According to PBEsol, La₃Y₂ScO₆ (C2/m) has a cell volume per atom of 19.9 Å3/atom.

According to r2SCAN, a (0 0 1)-oriented Rb₂PdH₂ surface (I4/mmm) (12.7-Å-thick slab) has an EA of 0.41 eV.

According to HSE06, a (1 1 0)-oriented Ti₃PN surface (Cmcm) (12.1-Å-thick slab) has a work function φ of 3.79 eV.

According to PBEsol, Se_S (site 2 of 3) in InGaS₃ (P6₁) (sublattice concentration 1/18) has a ΔE_sub of 0.21 eV.

According to r2SCAN, Ba₃Pb₂Nb₄O₁₅ (P3m1) has a cell volume per atom of 14.1 Å3/atom.

At the HSE06 level, Bi substituting for Pb (next to 3 S and 3 Se) in Pb4S2SeTe (R-3m) (1 in 16) shows a calculated widest DOS gap near the Fermi level EF of 0.744 eV and a calculated HOMO-LUMO gap of 0.000 eV.

At the PET-MAD-S 1.6 (machine-learned potential) level, Cl substituting for S (site 2 of 5) in Pb8S5Se3 (Pm) (1 in 10) shows a ΔE_sub of -0.29 eV.

According to r2SCAN, Pd_Ni in MgIrNiGa (F4̄3m) (sublattice concentration 1/8) has a DOS near EF (about ±0.4 eV) of 0.382 states/eV per atom.

At the HSE06 level, a (1 0 1)-oriented TiTa surface (P4/mmm) (10.3-Å-thick slab) shows a work function φ of 3.38 eV.

According to optB88-vdW, Cu substituting for Zn in SrAu2ZnSn (I-4m2) (1 in 5) has a DOS near EF (about ±0.4 eV) of 0.448 states/eV per atom.

At the MACE-MPA-0 (machine-learned potential) level, Cd₄Mg₃ZnO₈ (P1) shows a transverse elastic wave velocity in the polycrystal of 2.413 km s⁻¹ and a θD^el of 332.3 K.

According to vdW-DF-cx, a (1 1 1)-oriented MnIr₃ surface (Pm3̄m) (8.7-Å-thick slab) has a net magnetic moment μ of 0.62 Bohr magnetons per atom.

At the PET-OMAD-S (machine-learned potential) level, the (001) surface of Pd8InGa2 (Immm) (12.1 Å film) shows a surface formation energy of 1.61 J/m^2.

According to HSE06, Li substituting for Mg in MgLaAu4Zn2 (R-3m) (1 in 4) (remark: doubtful) has a ΔE_sub of 0.04 eV.

According to r2SCAN, neutral Mn_W (site 1 of 2) in Mn₃WO₆ (R3̄) (simulation box of 40 atoms) (remark: not the ground state) has a calculated widest DOS gap near the Fermi level EF of 0.465 eV and a calculated HOMO-LUMO gap of 0.000 eV.

According to GAM, Ni₂AuZn (Pmmn) has a DOS near EF (about ±0.2 eV) of 0.774 states/eV per atom.